Simulation summary

| crystal | symmetry | method | calculated widest gap near the Fermi level [eV] | calculated gap between filled and empty levels [eV] |
|---|---|---|---|---|
| orthorhombic MgCd2Zn3Te6 | No. 25 | MGGAC | 2.501 | 2.501 |